Calculated properties

compound; space group; case; method; remark; result
PdPtGeSi; Pmn21; -; PBEsol; -; "mass density 10.88 g/cm3; average nearest-neighbour interatomic distance 2.464 Å; unit cell dimension a 3.576 Å; lattice parameter b 5.659 Å; unit-cell parameter c 6.068 Å; mean Pt–neighbor distance (10 nearest neighbors) 2.690 Å"
SrSnS₃(010) surface; #62; 5.8 Å thick film; PBE0@PBE; -; computed band gap Eg 3.34 eV
ordered Cd₀.₅Mg₀.₅S₀.₅Se₀.₅(11-20) surface; #160; 8.3 Å thick film; LDA; doubtful: it includes the strain energy of another functional's geometry; γ_surf 0.54 J/m²
Bi₂SSeTe; #160; 2D slab, 3-layer stack; PBE+D3; doubtful; E_vac − E_CBM 5.58 eV
Pd₃PtGeSi₃; #6; -; PBEsol; -; volume 14.9 Å³ per atom
Ge₂SiC; #156; P substituting for Si (P_Si), 1 out of 9; PET-OMat-S (machine-learned potential); -; energy of substitution -0.12 eV
CrSeTe; P3m1; sheet, 1 layer; rev-vdW-DF2; -; "average nearest-neighbour interatomic distance 2.541 Å; geometric thickness (center to center of the outermost atoms) 3.165 Å; unit cell dimension a 3.537 Å"
ordered Hf₀.₅Zr₀.₅NCl; #12; 2D slab, 2-layer stack; PBE+D3(BJ); -; "average nearest-neighbour interatomic distance 2.323 Å; geometric thickness (center to center of the outermost atoms) 15.44 Å; mean interlayer spacing ⟨d⟩ 9.200 Å"
ordered Hf₀.₂₅Zr₀.₂₅Ti₀.₅O₂; #44; -; PBEsol; doubtful: the cell and its end members may not have kept one structure; excess enthalpy over a mechanical mixture of I41md ZrTiO₄ and I41md HfTiO₄ 0.831 meV per atom
CsCNS(100) surface; #62; 11.9 Å thick film; rev-vdW-DF2; -; computed lowest direct bandgap 3.862 eV
Re2CrMoO12; I4/mmm; -; PBEsol; doubtful: the cell and its end members may not have kept one structure; excess enthalpy over a mechanical mixture of P4/mmm ReMoO₆ and P4/mmm ReCrO₆ -14.84 meV per atom
Cs₂WCl₆; -; thin (110)-oriented layer, approximately 7 Å thick; PBEsol; -; work function Φ 4.19 eV